Calculated properties

| compound | functional | valence band offset ΔEv (positive if lower in PbHfO₃) [eV] | computed band gap of SrSn0.25Hf0.75O3 [eV] | computed band gap of PbHfO₃ [eV] |
|---|---|---|---|---|
| SrSn₀.₂₅Hf₀.₇₅O₃/lead hafnate interface, coherently strained to (001)-oriented PbHfO₃ | a dielectric-dependent hybrid + spin-orbit coupling | -1.307 | 6.537 | 3.484 |